Formula, Method, Ta-N bond length within the adsorbate [Å]
Ta(CH₃OH)(CH₃O)₃N adsorbate on an ε-TaN(101̄1) slab with N termination, rev-vdW-DF2, 1.90